Formula  Symmetry  System  Theory  Remark  Result
tetragonal lead titanate  -  titanium-site aluminum, Δμ$_{i}$ = 0 for all elements, relative to the elemental phases  r2SCAN with HSE06 band edges  not checked against measurements  formation energy (E$_{F}$ = E$_{g}$/2) 1.61 eV; favored charge state for the Fermi level at the gap center -1 e
dichloro(tetramethylethylenediamine)cobalt adsorbed on α-cristobalite SiO2(101) with 4.9 single silanols per nm²  -  non-dissociative adsorption, θ = 0.61 nm⁻²  r2SCAN+rVV10  -  net charge of the adsorbed species by Bader partitioning 0.09 e; VL shift upon adsorption 0.07 eV; absolute Hirshfeld spin moment of the adsorbate 2.96 μB
diamond (carbon)  -  substitutional aluminum  r2SCAN  -  Al–C nearest-neighbour bond length for charge +1 1.76 Å; displacement of Al from the lattice site in charge state +1 0.00 Å; Al–C nearest-neighbour bond length for charge 0 1.74 Å; displacement of Al from the lattice site in charge state 0 0.01 Å; Al–C nearest-neighbour bond length for charge -1 1.76 Å; displacement of Al from the lattice site in charge state -1 0.00 Å
SiBr2Cl adsorbed on Si-terminated tetragonal WSi2(112)  -  -  r2SCAN+rVV10//rev-vdW-DF2  the same calculation in rev-vdW-DF2 missed its lab check  formation energy ΔE$_{f}$ with respect to gaseous HCl, SiH$_{4}$, HBr and H$_{2}$ -3.76 eV
SiO$_{2}$/4H-SiC (polar faces)  -  O atom (bonded to 1 H at 0.96 Å and 1 Si at 1.60 Å with an angle of 120°; 3.9 Å from the defect's centre; 3.4 Å into the amorphous SiO2 from the interface at the Si face (0001) of 4H-SiC) at interstitial H (charge -1; 4.7 Å into the amorphous SiO2 from the interface at the C face (000-1) of 4H-SiC) in a stack  PBEsol ΔSCF on HSE06 geometries  atoms' shifts narrowly missed their lab check; one small model of the interface  ΔBE (O 1s, same atom, with defect minus without) -0.56 eV; initial-state term of ΔE$_{B}$(O 1s) relative to the same atom in the defect-free model -0.59 eV; core-hole screening contribution to the O 1s shift with respect to the same atom in the absence of the defect 0.03 eV
silicon  -  substitutional gold paired with substitutional indium, M$_{tot}$ = 1 μ_B at q = -1, M$_{tot}$ = 0 μ_B at q = -2  HSE06  such barriers missed their lab check, and real ones can be far lower  classical electron trapping barrier from configuration-coordinate potential energy curves, defect charge -1 before capture 0.01 eV; Marcus-theory energy barrier to electron capture, initial charge -1 0.01 eV; Marcus-theory energy barrier to hole capture, initial charge -2 1.77 eV
rhombohedral BaTiO3  R3m  Ge on Ba's site, with the pure elements as reservoirs  rev-vdW-DF2 with HSE06 band edges  not checked against measurements  formation energy (E$_{F}$ = E$_{g}$/2) 4.94 eV; favored charge state for the Fermi level at the gap center 0.00 e
3C-silicon carbide  #216  carbon-site boron, in the q = -1 charge state  r2SCAN  -  isotropic on-site force constant of B 27.0 eV/Å²
gas-phase reaction Hf(NH2)(NMe2)3 → Hf(NMe2)3 + NH2  -  -  a collision-limit estimate on r2SCAN-D4//PBE0-D3(BJ)  not checked against measurements  upper-bound log10 k(p→∞) at 200 °C, with k in s⁻¹ -29.0; upper-bound log10 k(p→∞) at 300 °C, with k in s⁻¹ -20.9; upper-bound log10 k(p→∞) at 400 °C, with k in s⁻¹ -15.3
In-Ga-Zn oxide (amorphous, 4:2:3 metal atomic ratio)  -  melt-quench model no. 1, without defects  r2SCAN ΔSCF  such values missed their lab check; a learned potential made the glass  change in the site-averaged binding-energy spacing ΔE$_{B}$(O 1s − In 3d) on going from crystalline In$_{2}$O$_{3}$ to the sample -0.02 eV; Δ[E$_{B}$(O 1s) − E$_{B}$(Ga 2p)] (mean binding energies, relative to crystalline β-Ga$_{2}$O$_{3}$) -0.37 eV; change in the site-averaged binding-energy spacing ΔE$_{B}$(O 1s − Zn 2p) on going from crystalline ZnO to the sample -0.28 eV
MoS$_{2}$ (monolayer) after 1:2 replacement of sulfur by oxygen (0.7 S nm⁻² replaced)  -  1.40 nm² slab cell  HSE06//r2SCAN+rVV10  -  change in vacuum level on surface modification, aligned to the potential in the slab interior 0.38 eV
clean NiSi(010) (Pnma setting, b the shortest axis)  -  N atom (in C6H18N3Si; bonded to 2 C and Si; N-C 1.47 to 1.48 Å, N-Si 1.79 Å) of reacted SiH(NMe2)3 (split into C6H18N3Si (on Si) and H (on Ni)), adsorbed at a surface density of 0.89 × 10¹⁴ per cm²  r2SCAN+rVV10  the thin slab distorts; the surface is metastable, as it has a lower form; other products may be lower  height above the topmost non-hydrogen atom of the adsorbate-free surface 2.3 Å